First-principles data

Within DFT-PBEsol, Y2Fe2CSn2 in C2/m, No. 12 is found to have a DOS within ~0.2 eV of EF of 0.619 states/eV per atom, a polycrystalline shear modulus in the Voigt-Reuss-Hill approximation of 48.38 GPa, an aggregate Young's modulus Y (VRH) of 125.8 GPa, a ν_VRH of 0.300, a longitudinal wave speed cL in a polycrystal of 4.888 km s⁻¹ and a transverse acoustic velocity vT in polycrystalline form of 2.613 km s⁻¹.
The (001) surface of Pt5PdCu6 in P2/m (6.5 Å film) was studied in DFT-PBEsol, where its DOS within ~0.2 eV of EF equals 1.004 states/eV per atom.
Within DFT-r2SCAN, TbCuGe (terbium copper germanide) in P63mc, No. 186 is found to have a DOS within ~0.2 eV of EF of 0.355 states/eV per atom, a near-EF spin polarization of -2.45 % and a max. atomic spin moment ms of 6.007 μ_B.
The (10-10) facet of NiAs-type NbS (8.5 Å slab) was studied in r2SCAN+D3(BJ)-ATM, where its DOS within ~0.2 eV of EF equals 0.551 states/eV per atom.